NbRhNi2 [Pmmn], (001) surface, 9.2 Å film by LDA -> density of states within about 0.2 eV of the Fermi level 0.801 states/eV per atom
hexagonal La3RhIn3Sn2(10-10) surface [P-62m], film thickness 6.6 Å by r2SCAN -> density of states within about 0.2 eV of the Fermi level 0.654 states/eV per atom